Simulation summary

| Formula | Space group | Case | Functional | Remark | Result |
|---|---|---|---|---|---|
| TiCuGa | P-62m | - | r2SCAN meta-GGA | - | N(E) within ~0.4 eV of E_F 0.552 states/eV per atom |
| Sr3MgP | Pm-3m | Sb substituting for P, 1 in 8 | HSE06 hybrid DFT | - | N(E) within ~0.4 eV of E_F 0.699 states/eV per atom |
| Y2NiZn | Fm-3m | - | TPSS | - | heat of formation -0.32 eV per atom |
| La3Pt7Ag2 | C2/m | neutral Pt vacancy (7-fold site), 36-atom cell | HSE06 hybrid DFT | - | N(E) within ~0.4 eV of E_F 0.409 states/eV per atom |
| BaSnO3 | Imma | Rb_Ba, 1 in 6 | DFT (PBEsol) | - | substitution energy 4.70 eV |
| 2H-NbS2 | - | Y_Nb, 1 in 8 | PET-MAD-S 1.6 (machine-learned potential) | doubtful: it includes the strain energy of another functional's geometry | substitution energy -0.21 eV |
| Mn2Hf2ZrS8 | C2 | - | GAM | - | maximum spin magnetic moment on a single atom 4.468 Bohr magnetons; alloy formation enthalpy from the C2/m parent compounds Mn2Zr3S8 and Mn2Hf3S8 -1.173 meV per atom |
| Ti4GeSb7 | Pm | neutral V_Sb (site 3 of 7), 24-atom cell, from the pure elements | HSE06 hybrid DFT | doubtful: it includes the strain energy of another functional's geometry | defect formation enthalpy ΔH_f 2.18 eV |
| Y2Cu3Al2 | C2/m | - | PET-MAD-S 1.6 (machine-learned potential) | - | Debye temperature Θ_D from the average sound velocity 324.0 K |
| Nb6Mo5Ge | C2/m | W_Mo (site 3 of 3), 1 in 10 | BLYP | doubtful: it includes the strain energy of another functional's geometry | substitution energy 0.20 eV |
| Y3RuO7 | C2221 | Lu substituting for Y (6-fold site), 1 in 12 | r2SCAN meta-GGA | not the ground state | length of lattice vector a 7.431 angstrom; lattice constant b 10.41 angstrom; c-axis length 7.342 angstrom; mean dopant-site bond length (CN = 6) 2.291 angstrom; change in average atomic volume -0.093 % |
| Mo6CuPt | Pm-3 | - | DFT-LDA | - | calculated E_gap 0.00 eV |